At the r2SCAN meta-GGA level, an In atom (bonded to 6 O; to 5 O without the defect; 4.00 Å from the defect) at an O vacancy holding one H (charge +1; as H on metal; the missing O was bonded to 3 Ga; nearest metals Ga at 2.0 Å, Ga at 2.2 Å, Ga at 2.7 Å, Ga at 3.0 Å and Ga at 3.3 Å) in non-crystalline In-Ga oxide of metal composition In:Ga = 1:5 (remark: such values missed their lab check, which had only other elements; a learned potential made the glass; includes a lasting rearrangement of the glass) shows a ¹¹⁵In quadrupole coupling C_Q (eQV_zz/h) of 212 MHz and an EFG tensor asymmetry of 0.85.

At the LAK on r²SCAN geometries level, an In atom (bonded to 6 O; 3.68 Å from the defect) at interstitial H (charge -1; as a hydroxyl; nearest metals Ga at 2.4 Å, Zn at 2.6 Å, Ga at 2.6 Å, In at 2.7 Å and In at 2.9 Å) in InGaZnO$_4$ (amorphous, quench rate = 3 K/ps) (remark: such values missed their lab check, which had only other elements; a learned potential made the glass; metals trap two of the electrons, and in HSE06 such forms are almost never as stable as charge +1; includes a lasting rearrangement of the glass) shows a ¹¹⁵In quadrupole coupling C_Q (eQV_zz/h) of -210 MHz.

According to r2SCAN meta-GGA, an In atom (bonded to 5 O; to 4 O without the defect; 3.41 Å from the defect) at interstitial H (charge -1; as a hydroxyl; nearest metals Zn at 2.5 Å, In at 2.8 Å, In at 2.8 Å, Ga at 3.0 Å and Ga at 3.1 Å) in amorphous In-Ga-Zn oxide (In:Ga:Zn = 4:1:1) (remark: such values missed their lab check, which had only other elements; a learned potential made the glass; it may ionize in a larger cell; metals trap two of the electrons, and in HSE06 such forms are almost never as stable as charge +1) has a ¹¹⁵In quadrupole coupling C_Q (eQV_zz/h) of 245 MHz and an EFG tensor asymmetry of 0.71.

At the r2SCAN meta-GGA level, an In atom (bonded to 5 O; 3.10 Å from the defect) at interstitial H (charge +1; as a hydroxyl; nearest metals Ga at 2.5 Å, Ga at 2.6 Å, In at 2.7 Å, In at 2.8 Å and In at 2.9 Å) in non-crystalline In-Ga oxide of metal composition In:Ga = 2:1 (remark: such values missed their lab check, which had only other elements; a learned potential made the glass) shows a ¹¹⁵In quadrupole coupling C_Q (eQV_zz/h) of -293 MHz and an EFG tensor asymmetry of 0.57.

At the HSE06 on r²SCAN geometries level, an In atom (bonded to 6 O; to 5 O without the defect; 3.17 Å from the defect) at interstitial H (charge -1; as a hydroxyl; nearest metals In at 2.7 Å, In at 2.8 Å, In at 2.9 Å, Ga at 2.9 Å and Ga at 2.9 Å) in amorphous In-Ga-Zn oxide (In:Ga:Zn = 2:1:1) (remark: such values missed their lab check, which had only other elements; a learned potential made the glass; metals trap two of the electrons, and in HSE06 such forms are almost never as stable as charge +1; includes a lasting rearrangement of the glass) shows a ¹¹⁵In quadrupole coupling C_Q (eQV_zz/h) of -96 MHz.

According to HSE06 on r²SCAN geometries, an In atom (bonded to 5 O at 2.04 to 2.18 Å) in a-InGaZnO (In:Ga:Zn = 4:2:3) (defect-free, quenched sample 1) (remark: such values missed their lab check, which had only other elements; a learned potential made the glass) has a ¹¹⁵In quadrupole coupling C_Q (eQV_zz/h) of 309 MHz.

At the r2SCAN meta-GGA level, an In atom (neighbours O at 2.05, 2.10 and 2.20 Å; H at 1.79 and 1.99 Å; nearest metal Zn at 3.08 Å; 1.58 Å from the defect) at an O vacancy holding two H (charge 0; as two H on metals; the missing O was bonded to 2 In, 1 Ga and 1 Zn; nearest metals In at 1.6 Å, Ga at 1.8 Å, Zn at 2.7 Å, In at 3.3 Å and Ga at 3.8 Å) in a-InGaZnO (In:Ga:Zn = 1:3:2) (remark: such values missed their lab check, which had only other elements; a learned potential made the glass; the structure isn't a minimum in HSE06; includes a lasting rearrangement of the glass) shows a ¹¹⁵In quadrupole coupling C_Q (eQV_zz/h) of -181 MHz and an EFG tensor asymmetry of 0.51.

At the r2SCAN meta-GGA level, an In atom (with a share of the trapped electrons; neighbours O at 2.13, 2.22 and 2.32 Å; nearest metal In at 2.77 Å; 4.4 Å from the defect) at interstitial H (charge -1; as a hydroxyl; nearest metals In at 2.5 Å, In at 2.7 Å, Ga at 2.8 Å, In at 2.8 Å and In at 2.9 Å) in a-InGaZnO (In:Ga:Zn = 2:2:1) (remark: such values missed their lab check, which had only other elements; a learned potential made the glass; metals trap two of the electrons, and in HSE06 such forms are almost never as stable as charge +1) shows a ¹¹⁵In quadrupole coupling C_Q (eQV_zz/h) of -326 MHz and an EFG tensor asymmetry of 0.45.

At the r2SCAN meta-GGA level, an In atom (bonded to 5 O at 2.08 to 2.21 Å) (the 2nd highest in coupling of 3 such) in In$_2$O$_3$ in the amorphous state (defect-free, quenched sample 1) (remark: such values missed their lab check, which had only other elements; a learned potential made the glass) shows a ¹¹⁵In quadrupole coupling C_Q (eQV_zz/h) of 149 MHz and an EFG tensor asymmetry of 0.46.

According to r2SCAN meta-GGA, an In atom (bonded to 4 O; to 5 O without the defect; 2.68 Å from the defect) at an O vacancy (charge 0; the missing O was bonded to 4 In; nearest metals In at 2.1 Å, In at 2.2 Å, In at 2.6 Å, In at 2.7 Å and Zn at 3.3 Å) in non-crystalline In-Zn oxide of metal composition In:Zn = 5:1 (remark: such values missed their lab check, which had only other elements; a learned potential made the glass; the structure isn't a minimum in HSE06) has a ¹¹⁵In quadrupole coupling C_Q (eQV_zz/h) of 307 MHz and an EFG tensor asymmetry of 0.24.

At the HSE06 on r²SCAN geometries level, an In atom (bonded to 5 O; 3.97 Å from the defect) at an O vacancy holding two H (charge +2; as one H on metal and a hydroxyl; the missing O was bonded to 2 In, 1 Ga and 1 Zn; nearest metals In at 2.0 Å, In at 2.2 Å, Ga at 2.2 Å, Zn at 2.9 Å and Ga at 3.4 Å) in a-InGaZnO (In:Ga:Zn = 3:1:2) (remark: such values missed their lab check, which had only other elements; a learned potential made the glass) shows a ¹¹⁵In quadrupole coupling C_Q (eQV_zz/h) of -232 MHz.

At the HSE06 on r²SCAN geometries level, an In atom (bonded to 6 O; 2.54 Å from the defect) at interstitial H (charge -1; as H on metal; nearest metals Zn at 1.7 Å, Zn at 1.9 Å, In at 2.5 Å, Zn at 2.6 Å and Zn at 2.7 Å) in amorphous In-Zn oxide (In:Zn = 1:5) (remark: such values missed their lab check, which had only other elements; a learned potential made the glass; usually not the lowest form at this charge) shows a ¹¹⁵In quadrupole coupling C_Q (eQV_zz/h) of 123 MHz.